First-principles data

Task: estimate the hybrid DFT (HSE06) result for the (F_O + Mg_Zr) complex in monoclinic ZrO2 (charge 0, spin 1/2, on the O site with 3 Zr at a mean 2.09 Å, about C1 symmetry, nucleus: O with 1 Mg at 2.18 Å and 2 Zr at 2.20 to 2.25 Å, with the most spin) (remark: this charge is never the stable one).
Answer: ¹⁷O isotropic hyperfine coupling constant -43.4 MHz, anisotropic ¹⁷O hyperfine coupling constant b (A∥ = a + 2b) -128 MHz, nuclear quadrupole coupling constant of ¹⁷O -15.2 MHz, nuclear quadrupole coupling asymmetry η 0.08, ∫(ρ↑ − ρ↓) dV over the atom's Voronoi cell 0.878 electrons and site-projected net spin of s character (PAW sphere) 0.012 electrons

Q: What does r²SCAN on HSE06 geometries give for the Hg_Ge defect in rutile GeO2 (charge -1, spin 1/2, about D2h symmetry, nucleus: O with 2 Ge at 1.83 to 1.85 Å and 1 Hg at 2.09 Å, 2.09 Å from the atom with the most spin, mean of 4 alike) (remark: in a test radical the isotropic part was over 25% off the all-electron value)?
A: The ¹⁷O isotropic hyperfine coupling constant is -63.3 MHz and the anisotropic ¹⁷O hyperfine coupling constant b (A∥ = a + 2b) is -27.6 MHz.

Q: What does PBEsol on HSE06 geometries give for the (Ge_La + Si_La) complex in hexagonal La2O3 (charge +1, spin 1/2, about C1 symmetry, nucleus: O with 1 Ge at 1.80 Å and 3 La at 2.51 to 2.72 Å, 1.8 Å from the atom with the most spin, mean of 2 alike) (remark: this charge is never the stable one)?
A: The ¹⁷O isotropic hyperfine coupling constant is -37.4 MHz, the anisotropic ¹⁷O hyperfine coupling constant b (A∥ = a + 2b) is -15.8 MHz, the nuclear quadrupole coupling constant of ¹⁷O is -4.80 MHz and the ∫(ρ↑ − ρ↓) dV over the atom's Voronoi cell is 0.099 electrons.

Task: estimate the r²SCAN on HSE06 geometries result for the (Al_Hf + Sc_Hf) complex in monoclinic HfO2 (charge -1, spin 1/2, about C1 symmetry, nucleus: O with 1 Al at 1.87 Å, 1 Hf at 2.12 Å and 1 Sc at 2.76 Å, with the most spin) (remark: this charge is never the stable one; in a test radical the isotropic part was over 25% off the all-electron value).
Answer: ¹⁷O isotropic hyperfine coupling constant -85.6 MHz and anisotropic ¹⁷O hyperfine coupling constant b (A∥ = a + 2b) -92.7 MHz

Q: What does DD-PBE0 on HSE06 geometries give for the (Y_Hf + V_O) complex in HfZrO4 in Pc, no. 7 (polar orthorhombic phase, Hf and Zr in alternate (001) planes, charge 0, spin 1/2, on the O site with 2 Hf and 1 Zr at a mean 2.11 Å, about C1 symmetry, nucleus: O with 2 Hf at 2.02 to 2.21 Å and 1 Zr at 2.15 Å, 4.05 Å from the atom with the most spin)?
A: The ¹⁷O isotropic hyperfine coupling constant is -8.21 MHz, the anisotropic ¹⁷O hyperfine coupling constant b (A∥ = a + 2b) is -2.21 MHz, the nuclear quadrupole coupling constant of ¹⁷O is 1.64 MHz and the ∫(ρ↑ − ρ↓) dV over the atom's Voronoi cell is 0.039 electrons.

Q: What does PBEsol on HSE06 geometries give for the Ir_i defect in low quartz (SiO2) (charge 0, spin 1/2, about C1 symmetry, nucleus: O with 2 Si at 1.61 to 1.63 Å, 2.91 Å from the atom with the most spin)?
A: The ¹⁷O isotropic hyperfine coupling constant is -6.75 MHz, the anisotropic ¹⁷O hyperfine coupling constant b (A∥ = a + 2b) is -2.59 MHz, the nuclear quadrupole coupling constant of ¹⁷O is -5.20 MHz and the ∫(ρ↑ − ρ↓) dV over the atom's Voronoi cell is 0.020 electrons.

Task: estimate the r²SCAN on HSE06 geometries result for Ca on Al's site in α-Al2O3 in R-3c (charge 0, spin 1/2, about C1 symmetry, nucleus: O with 4 Al at 1.84 to 1.98 Å, 4.92 Å from the atom with the most spin) (remark: in a test radical the isotropic part was over 25% off the all-electron value).
Answer: ¹⁷O isotropic hyperfine coupling constant -4.33 MHz and anisotropic ¹⁷O hyperfine coupling constant b (A∥ = a + 2b) -4.74 MHz

Q: What does PBEsol on HSE06 geometries give for the Te_O defect in monoclinic Ga2O3 (charge +1, spin 1/2, on the O site with 3 Ga at a mean 1.91 Å, about Cs symmetry, nucleus: O with 3 Ga at 1.87 to 1.97 Å, 2.74 Å from the atom with the most spin, mean of 2 alike) (remark: this charge is never the stable one)?
A: The ¹⁷O isotropic hyperfine coupling constant is -43.8 MHz, the anisotropic ¹⁷O hyperfine coupling constant b (A∥ = a + 2b) is -16.2 MHz, the nuclear quadrupole coupling constant of ¹⁷O is 4.62 MHz and the ∫(ρ↑ − ρ↓) dV over the atom's Voronoi cell is 0.109 electrons.